First-principles data

## Cr-W-Pt compound Cr3W3Pt2 in R32, rhombohedral
HSE06 results
remark: doubtful: it includes the strain energy of another functional's geometry
energy of mixing from Cr3Pt and W3Pt in the Pm-3n structure: -304.1 meV/atom